{"formula": "InSbTe3", "sg": "P21/m", "xc": "HSE06 hybrid DFT", "calculated band gap in the presence of spin-orbit coupling [eV]": 0.00}
{"formula": "Y₄MgRuZn₂", "sg": "No. 166", "case": "Ru-99 Mossbauer data", "xc": "r2SCAN meta-GGA", "δIS (Ru, rel. to Ru metal) [mm/s]": 0.16, "Mössbauer quadrupole coupling of ruthenium [mm/s]": 0.41, "main component Vzz of the EFG tensor at Ru [×10²¹ V/m²]": 5.24, "asymmetry parameter of the electric field gradient at Ru": 0.00}
{"formula": "Pd7AgAs2", "sg": "I4/mmm", "xc": "r2SCAN meta-GGA", "interband imaginary permittivity ε″ at 3 eV": 12, "interband imaginary permittivity ε″ at 5 eV": 5.0}
{"formula": "LaCoTeO₆", "sg": "No. 149", "xc": "r²SCAN+U shifted to the HSE06 gap", "refractive index in the long-wavelength limit": 1.99, "clamped-ion dielectric permittivity ε(∞)": 3.96, "optical constant n at 589 nm": 2.03, "Δn (long-wavelength limit)": 0.055, "Δn at 589 nm": 0.064, "V-number": 32}
{"formula": "Na₄Ni₃Sb₂O₁₀", "sg": "No. 12", "xc": "HSE06 hybrid DFT", "largest magnitude of the magnetisation integrated over one Ni-centred atomic sphere [Bohr magnetons]": 1.70}
{"formula": "La₆SiN₄", "sg": "No. 63", "xc": "r2SCAN meta-GGA", "remark": "metallic, and in good metals electrons carry most of the heat", "bulk modulus divided by modulus of rigidity": 2.02, "longitudinal wave speed cL [km/s]": 4.74, "transverse speed of sound [km/s]": 2.59, "Debye sound velocity vD [km/s]": 2.89, "Debye temperature (ΘD) [K]": 309, "amorphous limit of the lattice thermal conductivity [W m⁻¹ K⁻¹]": 0.71}
{"formula": "Zr₆Ga₂B", "sg": "No. 189", "xc": "r2SCAN meta-GGA", "G-modulus [GPa]": 58.0, "Young's modulus [GPa]": 149, "negative ratio of transverse to axial strain": 0.28, "volumetric mass density [g/cm³]": 6.64, "bulk modulus (K) [GPa]": 113, "elastic anisotropy (universal index)": 0.23}
{"formula": "Na4Sc3PuS8", "sg": "R-3m", "xc": "r2SCAN meta-GGA", "net magnetization [μB per atom]": 0.3}
{"formula": "VPd2Ag", "sg": "P4/mmm", "xc": "r2SCAN meta-GGA", "bulk elastic modulus [GPa]": 145}
{"formula": "RbLi₂SbI₆", "sg": "No. 148", "xc": "r²SCAN+rVV10", "main component Vzz of the EFG tensor at Rb [×10²¹ V/m²]": -2.49, "asymmetry parameter of the electric field gradient at Rb": 0.00, "Rb quadrupolar coupling constant CQ (absolute value) [MHz]": 8.05, "highest Rb NQR frequency [MHz]": 4.02, "main component Vzz of the EFG tensor at Li [×10²¹ V/m²]": 0.00, "main component Vzz of the EFG tensor at Sb [×10²¹ V/m²]": -0.46}
{"formula": "BaLaRh4", "sg": "F-43m", "xc": "r2SCAN meta-GGA", "formation energy [eV/atom]": -0.4}
{"formula": "CaCoGa3", "sg": "C2/m", "xc": "r2SCAN meta-GGA", "Co magnetic moment [Bohr magnetons]": 0.87}
{"formula": "SrCaMg2Bi4", "sg": "I4mm", "xc": "r²SCAN+rVV10", "mean Bader basin volume V_Bader of Sr [Å^3]": 21.3, "mean Bader basin volume V_Bader of Ca [Å^3]": 16.1, "mean Bader basin volume V_Bader of Mg [Å^3]": 7.9, "mean Bader basin volume V_Bader of Bi [Å^3]": 47.6}
{"formula": "Rb₂BaMgF₆", "sg": "No. 14", "xc": "r2SCAN meta-GGA", "4p orbital population per Rb atom (occupied states)": 6.0, "VBM-referenced center of mass of the occupied Rb 4p partial DOS [eV]": -7.21, "5p orbital population per Ba atom (occupied states)": 5.9, "VBM-referenced center of mass of the occupied Ba 5p partial DOS [eV]": -8.50, "2p orbital population per F atom (occupied states)": 5.8, "VBM-referenced center of mass of the occupied F 2p partial DOS [eV]": -0.73}
{"formula": "C₁₃H₁₆N₄O₄S", "sg": "No. 2", "xc": "r²SCAN+rVV10", "energy above hull (E_hull) [meV/atom]": 258, "cohesive energy Ec [eV/atom]": 4.72, "volumetric mass density [g/cm³]": 1.51}
{"formula": "TaNb₂Au", "sg": "No. 65", "xc": "r2SCAN meta-GGA", "Nb quadrupolar coupling constant CQ (absolute value) [MHz]": 40.0, "highest Nb NQR frequency [MHz]": 6.66}
{"formula": "CsRbNaCl3", "sg": "P21/m", "xc": "r²SCAN + SOC", "valence-band spin splitting [meV]": 0.00, "spin-splitting parameter α of the valence band [eV Å]": 0.00, "conduction-band spin splitting [meV]": 0.00, "spin-splitting parameter α of the conduction band [eV Å]": 0.00}
{"formula": "Sr₂YAlCr₂O₇", "sg": "No. 46", "xc": "r2SCAN meta-GGA", "Néel temperature TN [K]": 357, "mean-field critical temperature [K]": 1120, "θCW [K]": -1230, "bandwidth of spin-wave excitations [meV]": 158, "maximum magnon propagation speed [km/s]": 46}
{"formula": "Cs₂PaOI₅", "sg": "No. 107", "xc": "r²SCAN+rVV10", "energy separation ΔE to the next valence band [eV]": 0.00}
{"formula": "Ni₃Bi₂", "sg": "No. 164", "xc": "r²SCAN+rVV10", "plasma frequency [eV]": 4.51, "root mean square (RMS) electron velocity on the Fermi surface [×10⁵ m/s]": 4.26, "λ × ρ0 [×10⁻¹⁶ Ω m²]": 10.9, "minimum plasma frequency [eV]": 3.62, "Drude plasma energy (maximum over directions) [eV]": 4.90, "resistivity × MFP along the best axis [×10⁻¹⁶ Ω m²]": 9.55}
{"formula": "La₂MgPd₄As₃", "sg": "No. 115", "xc": "r2SCAN meta-GGA", "main component Vzz of the EFG tensor at La [×10²¹ V/m²]": -5.98, "asymmetry parameter of the electric field gradient at La": 0.99, "La quadrupolar coupling constant CQ (absolute value) [MHz]": 29.8, "highest La NQR frequency [MHz]": 5.71, "main component Vzz of the EFG tensor at Mg [×10²¹ V/m²]": -0.25, "asymmetry parameter of the electric field gradient at Mg": 0.00}
{"formula": "(I₂)(AsF₆)", "sg": "No. 12", "xc": "r²SCAN+rVV10", "first-order pressure coefficient of the electronic gap [meV/GPa]": -42.8, "calculated band gap volume deformation potential [eV]": 0.68, "calculated volume deformation potential of the minimum direct band gap [eV]": 0.33, "bulk modulus (K) [GPa]": 15.9}
{"formula": "ordered In₀.₇₅Ga₀.₂₅Sb", "sg": "No. 215", "xc": "r²SCAN+rVV10", "cell volume per atom [Å3/atom]": 33}
{"formula": "V₅Ru₆Si", "sg": "No. 10", "xc": "r2SCAN meta-GGA", "logarithmic volume derivative of the magnetic moment": 2.96, "bulk modulus (K) [GPa]": 267}
{"formula": "Zn₆Ga₈Al", "sg": "No. 162", "xc": "r2SCAN meta-GGA", "450 nm reflectance [%]": 85, "550 nm reflectance [%]": 85, "633 nm reflectance [%]": 84, "650 nm reflectance [%]": 84}
{"formula": "TlCdVBr₆", "sg": "No. 5", "xc": "r²SCAN+U+rVV10", "formation energy [eV/atom]": -1.0}
{"formula": "Rb₆Si₂O₇", "sg": "No. 14", "xc": "r2SCAN meta-GGA", "mean Bader effective charge QB of Rb [e]": 0.84, "mean Bader effective charge QB of Si [e]": 3.28, "mean Bader effective charge QB of O [e]": -1.66}
{"formula": "CaAl₂SiO₆", "sg": "No. 13", "xc": "r2SCAN meta-GGA", "energy separation ΔE to the next valence band [eV]": 0.04}
{"formula": "VNiCuZn", "sg": "No. 99", "xc": "r2SCAN meta-GGA", "real permittivity ε′ at 633 nm": -0.69, "imaginary part of the dielectric function at 633 nm": 20}
{"formula": "Rh2MoO6", "sg": "P42/mnm", "xc": "r2SCAN meta-GGA", "interband imaginary permittivity ε″ at 3 eV": 6.1, "interband imaginary permittivity ε″ at 5 eV": 6.0}
{"formula": "Hf₃RhO", "sg": "No. 63", "xc": "r2SCAN meta-GGA", "second-order elastic constant C44 [GPa]": 68.7, "second-order elastic constant C55 [GPa]": 106, "second-order elastic constant C66 [GPa]": 108}
{"formula": "ordered LaAg₂Ga₀.₅Al₁.₅", "sg": "No. 115", "xc": "r2SCAN meta-GGA", "La 5d projected DOS at the Fermi level (states/eV per La atom)": 1.25, "La 4f projected DOS at the Fermi level (states/eV per La atom)": 0.092, "Ag 4d projected DOS at the Fermi level (states/eV per Ag atom)": 0.093, "Ga 4s projected DOS at the Fermi level (states/eV per Ga atom)": 0.042, "Ga 4p projected DOS at the Fermi level (states/eV per Ga atom)": 0.43, "Al 3p projected DOS at the Fermi level (states/eV per Al atom)": 0.69}